* La2Co5IrRh4 in C2/m: PBEsol+DMFT maximum long-time d-shell magnetic moment in the paramagnetic phase 1.216 μ_B, maximum equal-time d-shell moment 1.762 μ_B, effective mass enhancement 2.113
* Sr₂YScAu₄Zn₄ in C2/m: SOGGA11 computed Eg 0.00 eV
* Al4CO4 in Cmc21, Ag substituting for Al (site 1 of 3), 1 in 24: r2SCAN computed maximum gap around the Fermi energy 3.305 eV, computed energy of the lowest unoccupied state relative to the highest occupied state 0.527 eV
* Zr₂Ru₂IrRh₃ intermetallic in Fmmm: MACE-MPA-0 (machine-learned potential) bulk modulus B 219 GPa
* barium platinum oxide Ba₃PtO₄ in I4/mmm, V_{Ba}× (4-fold site), 32-atom cell: mBEEF total spin magnetic moment of the cell 2 μ_B, highest spin moment of any atom 0.339 μ_B
* Mg3ZnSe4 in P-43m, Te substituting for Se, 1 in 16: r2SCAN+D3(BJ)-ATM (remark: doubtful: it includes the strain energy of another functional's geometry) substitution energy E_sub 0.91 eV
* Pt5Cu7 in C2/m, neutral Pt vacancy (site 2 of 3), 36-atom cell, Pt-rich: MACE-MPA-0 (machine-learned potential) E_f 1.42 eV
* Rh₂NiZn₃ intermetallic in P3̄m1, Ga_{Zn} (next to 1 Ni, 7 Rh and 6 Zn), 1 in 18: HISS electronic density of states near the Fermi level (within about 0.4 eV) 0.234 states/eV per atom
* CsCl-type TiRu, (110) facet, 8.6 Å film: BLYP (remark: doubtful: it includes the strain energy of another functional's geometry) γ_surf 1.92 J/m2
* Sc₄Cu₂ZnAl intermetallic in R3̄m: r2SCAN unit-cell edge length a 4.674 Å, unit-cell parameter c 22.90 Å
* sodium lithium tungsten oxide NaLiWO₄ in R3: r2SCAN highest phonon frequency at q = 0 for the cell used in the calculation 964.0 cm-1, mixing enthalpy with respect to R3̄ Li₂WO₄ and R3̄ Na₂WO₄ 1.159 meV per atom
* InAlBP3 in P3m1, (11-20) surface, 9.3 Å film: rMS-RPBEl (remark: doubtful: it includes the strain energy of another functional's geometry) γ_surf 0.21 J/m2
* Sr₂Ti₂Sb₂OF₂ in I4/mmm, S_{Sb}, 1 in 8: r2SCAN substitution energy E_sub -1.55 eV
* barium strontium iridium oxide Ba₃SrIr₂O₉ in P3̄m1: r2SCAN atomic volume 15.8 Å3/atom
* SrAg2GeS4 in I222: HISS+SOC computed Eg 1.91 eV [measured: SrAg2GeS4 (tetragonal): band gap 1.73 eV]
* AgLiCdSiSeS3 in P1: HSE06 ΔEf -0.79 eV atom⁻¹
* barium lutetium silver sulfide BaLuAgS₃ in Cmcm: PBEsol CBM effective mass 0.64 m₀
* ZrNb₂Mo intermetallic in P4/mmm: PBEsol (remark: without LO-TO splitting) top zone-centre optical mode 237 cm-1
* Y3GeC in Cmcm, (100) surface, 3.7 Å film: HSE06 electronic density of states near the Fermi level (within about 0.4 eV) 0.667 states/eV per atom
* silver gallium ditelluride in I4̄2d, Hg_{Ga}, 1 in 8: r2SCAN substitution energy E_sub 1.15 eV
* ordered Mg₀.₂₅Zn₀.₇₅Te in Amm2, Cu_{Zn} (site 2 of 2), 1 in 12: r2SCAN substitution energy E_sub 1.47 eV
* tantalum aluminum carbide Ta₂AlC in R3m: PBEsol electronic density of states near the Fermi level (within about 0.2 eV) 0.335 states/eV per atom, mean Fermi speed 5.632 10⁵ m/s, Hill shear modulus 131.1 GPa, Hill Young's modulus EH 324.5 GPa, elastic stiffness coefficient c11 372.2 GPa, elastic stiffness coefficient c12 121.3 GPa [measured: Ta2AlC (211 MAX phase, P63/mmc): shear modulus 121 GPa, Young's modulus 292 GPa]
* ordered Ba₀.₅Sr₀.₅Te in R3̄m: HSE03 computed Eg 2.17 eV
* Cr7Co in Im-3m, far pair: PBEsol (remark: doubtful) electronic density of states near the Fermi level (within about 0.4 eV) 0.760 states/eV per atom, spin polarization around the Fermi energy 18.91 %, total spin magnetic moment of the cell 5.426 μ_B, highest spin moment of any atom 1.118 μ_B